{"compound": "Sb2AsSe", "space_group": "Cm", "method": "r2SCAN+rVV10", "magnetic moment [μB/atom]": 0.00}